{"compound": "CaCuSb", "space_group": "P63/mmc", "method": "r2SCAN", "interband absorption edge [eV]": 1.42, "αs (opaque sample) [%]": 54, "visible light transmission (VLT) through a 10 nm film [%]": 16, "bandwidth of hyperbolic dispersion [eV]": 0.00, "average interband dielectric loss factor ε″ over the 800–2500 nm band": 0.33}
{"compound": "La₆Ge₃SeS₂", "space_group": "C2/m", "method": "r2SCAN+rVV10", "ε1 at 633 nm": 4.4, "imaginary part of the dielectric function at 633 nm": 8.1}
{"compound": "Pd₇SnSb₂As₂", "space_group": "I4/mmm", "method": "r2SCAN", "5s orbital population per Sb atom (occupied states)": 1.8, "normalized first moment of the occupied Sb 5s projected density of states about EF [eV]": -9.21, "5p orbital population per Sb atom (occupied states)": 3.1, "normalized first moment of the occupied Sb 5p projected density of states about EF [eV]": -3.20, "4s orbital population per As atom (occupied states)": 1.7, "normalized first moment of the occupied As 4s projected density of states about EF [eV]": -11.53}
{"compound": "YRh₂Zn₂ intermetallic", "space_group": "P4/mbm", "method": "r2SCAN", "Vzz at the Y nucleus [×10²¹ V/m²]": 13.5, "Y-site field-gradient asymmetry parameter": 0.00, "Vzz at the Rh nucleus [×10²¹ V/m²]": -10.0, "Rh-site field-gradient asymmetry parameter": 0.76, "Vzz at the Zn nucleus [×10²¹ V/m²]": -3.60, "Zn-site field-gradient asymmetry parameter": 0.17}
{"compound": "Tl₂CeAg₂Te₄ (thallium cerium silver telluride)", "space_group": "C2/m", "method": "r2SCAN+rVV10", "distance to the convex hull [meV atom⁻¹]": 2, "E_coh [eV atom⁻¹]": 3.49, "theoretical density [g/cm^3]": 7.77, "formation energy per atom including spin-orbit coupling [eV atom⁻¹]": -0.638}
{"compound": "CeEu₂Si₄ (cerium europium silicide)", "space_group": "Immm", "method": "r2SCAN", "shortest Si–Si bond length [angstrom]": 2.35, "nearest-neighbour Eu–Si distance [angstrom]": 3.08, "nearest-neighbour Ce–Si distance [angstrom]": 3.19}
{"compound": "BaMo₃Se₃ (barium molybdenum selenide)", "space_group": "P6₃/m", "method": "r2SCAN", "unscreened free-electron (Drude) plasma energy [eV]": 2.60, "smallest principal Drude plasma energy ħω_p [eV]": 0.66, "ħω of the lowest plasmon [eV]": 1.18, "transparency bandwidth above the plasmon resonance [eV]": 0.00, "αs (opaque sample) [%]": 64, "visible light transmission (VLT) through a 10 nm film [%]": 41}
{"compound": "NaVN₂ (sodium vanadium nitride)", "space_group": "I4̄2d", "method": "r2SCAN", "3d orbital population per V atom (occupied states)": 3.1, "vanadium 3d band centre (filled states only, valence band top at zero) [eV]": -2.89, "2p orbital population per N atom (occupied states)": 4.1, "nitrogen 2p band centre (filled states only, valence band top at zero) [eV]": -2.17}
{"compound": "La₂AgAl₂ intermetallic", "space_group": "C2/m", "method": "r2SCAN", "unscreened free-electron (Drude) plasma energy [eV]": 2.72, "smallest principal Drude plasma energy ħω_p [eV]": 2.53, "ħω of the lowest plasmon [eV]": 11.88, "LSPR quality factor −ε′/ε″ (λ = 633 nm)": 0.17, "αs (opaque sample) [%]": 39, "visible light transmission (VLT) through a 10 nm film [%]": 19}
{"compound": "Rb₄TlCu₃F₁₂ (rubidium thallium copper fluoride)", "space_group": "Im3̄m", "method": "r2SCAN+U", "formation energy [eV atom⁻¹]": -2.35}
{"compound": "CrPt₆Sn intermetallic", "space_group": "P4/mmm", "method": "r2SCAN", "unscreened free-electron (Drude) plasma energy [eV]": 4.12, "smallest principal Drude plasma energy ħω_p [eV]": 3.99, "ħω of the lowest plasmon [eV]": 23.71, "LSPR quality factor −ε′/ε″ (λ = 633 nm)": 0.07, "αs (opaque sample) [%]": 38, "visible light transmission (VLT) through a 10 nm film [%]": 16}
{"compound": "Sr₄GaBi intermetallic", "space_group": "C2/c", "method": "r2SCAN", "formation energy [eV atom⁻¹]": -0.61}